lithium tetrachloroaluminate, nanosheet by PBE → E_form -1.66 eV atom⁻¹
Sb₁₀Te₃ (R-3m) by PBE+D3(BJ) → E_form -0.05 eV atom⁻¹
Hf4O7Te (Pmm2) by PBEsol (remark: doubtful) → E_form -3.05 eV atom⁻¹
HfMoS₄, nanosheet by PBEsol → E_form -1.06 eV atom⁻¹